{"formula": "KMnF4", "sg": "Cmc21", "case": "element: K", "xc": "r²SCAN+U", "mean binding energy of the K [eV per atom]": 5.51, "mean voltage for removing all the K [V]": 5.51, "swelling with the K, against the emptied crystal [%]": 32.0, "energy above rivals with all the K removed [meV per atom]": 7, "mean voltage of taking out all its K [V]": 5.51}